Q: What does r2SCAN+rVV10 give for the etch step O3(g) → O (on 1 Ir) + O2 (on 2 Ir) (O3 breaking its O-O bond) on pristine Ir(111) surface (1.02 nm² surface cell) (remark: not checked against measurements; no saddle was found)?
A: The forward activation energy, relative to the initial state (IS) is 0.00 eV.

Task: estimate the ωB97M-V//r2SCAN+rVV10 result for the reaction N-H* + HfCp2Cl2 → N-Hf(C5H5)Cl2* + CpH (HfCp2Cl2 = dichlorobis(cyclopentadienyl)hafnium) on amorphous Si₃N₄, surface groups: 4.3 NH₂/nm² + 4.3 NH/nm² (1.16 nm² supercell) (remark: r2SCAN+rVV10 missed its lab check on barriers; a higher saddle may lie on the way; its edge-sharing tetrahedra may be unusually reactive; one patch of a glass that a learned potential made; the adsorbed and transition states count from slightly different forms of the surface; the slab has a lower form).
Answer: E_a from the adsorbed state 2.05 eV